{"compound": "GePd2Si", "space_group": "Pmc2_1, No. 26", "method": "rSCAN", "near-Fermi-level density of states (DOS, window half-width ≈ 0.4 eV) [states/eV per atom]": 0.256}
{"compound": "FeW", "space_group": "Pm-3m, No. 221", "system": "superlattice with 1/1 periodicity", "method": "MS2", "near-Fermi-level density of states (DOS, window half-width ≈ 0.4 eV) [states/eV per atom]": 0.722, "spin polarisation of the electronic states near the Fermi level [%]": 40.68, "largest local magnetic moment (spin contribution) [Bohr magnetons]": 1.740}
{"compound": "S2Se2SnV", "space_group": "Pm, No. 6", "system": "superlattice with 1/1 periodicity", "method": "DFT (LDA)", "volume per atom [Å3/atom]": 20.6}
{"compound": "NbO4V", "space_group": "I-4m2, No. 119", "method": "DFT (PBE)", "near-Fermi-level density of states (DOS, window half-width ≈ 0.4 eV) [states/eV per atom]": 0.488, "spin polarisation of the electronic states near the Fermi level [%]": 87.87, "largest local magnetic moment (spin contribution) [Bohr magnetons]": 1.909}